First-principles data

[PBEsol] amorphous Ir80B20, melt-quenched (remark: a learned potential made the glass): shortest distance from B to the nearest B = 1.83 Å, shortest distance from B to the nearest Ir = 2.04 Å, shortest distance from Ir to the nearest Ir = 2.52 Å